| formula | case | functional | remark | result |
|---|---|---|---|---|
| H_i near the amorphous SiO2/amorphous InGaZnO4 interface, model 2 | 0.4 Å inside a-SiO2 from interface 2, coordinated by 1 O (q = +1) or 1 Zn (q = -1) | r2SCAN meta-GGA | one site in one model; one charge is only metastable; the H stays a proton, with its electrons on the stack's own atoms; its depth differs with its charge; the same calculation in HSE06 missed its lab check | Fermi level above the amorphous InGaZnO4 VBM at which charge states +1 and 0 have equal formation energy 3.54 eV |
| V_O with 2 added H near the a-Al2O3/a-InGaZnO4 interface | 1.4 Å into the a-Al2O3 from interface 2 | TASK | one site in one model; one charge is only metastable; the same calculation in HSE06 missed its lab check | Fermi level above the amorphous InGaZnO4 VBM at which charge states +2 and 0 have equal formation energy 2.75 eV |